compound, case, functional, remark, result
"SiOCH, modeled as methylated amorphous SiO₂ with 2.8 Si-CH₃ and 1.4 OH per nm²", "reaction O-H* + Ru(tmm)(CO)3 → O-Ru(CO)3(tmm·H)* (Ru(tmm)(CO)3 = tricarbonyl(trimethylenemethane)ruthenium) at a full inhibitor layer of methanesulfonic acid (bound by MeSO3H + OH* → CH3SO3* + H2O; 0.7 per nm²), supercell area 1.45 nm², p_gas = 10 Pa", transition-state theory on r2SCAN+rVV10, "not checked against measurements; one patch of a glass that a learned potential made; the product can fall back, so it assumes a further step that takes 1 s; the slab may have a lower form; with estimated vibrations", "log10 of the net rate per site in s⁻¹, ignoring competing reactions (150 °C) -26.3; log10 of the net rate per site in s⁻¹, ignoring competing reactions (250 °C) -23.9; log10 of the net rate per site in s⁻¹, ignoring competing reactions (350 °C) -22.3"
low-density amorphous InGaZnO₄ (4.75 g/cm³), "12 O atoms (those within 4 Å of the defect) at an O vacancy (charge +2; the missing O was bonded to 2 In, 1 Ga and 1 Zn; nearest metals Ga at 2.1 Å, In at 2.2 Å, In at 2.7 Å, Zn at 2.9 Å and Ga at 3.1 Å)", r2SCAN meta-GGA, "not checked against measurements; a learned potential made the glass; includes a lasting rearrangement of the glass; without the cell's charged background, about 0.2 eV higher per unit of positive charge", mean initial-state O 1s binding-energy shift (relative to the same atoms without the defect) 0.35 eV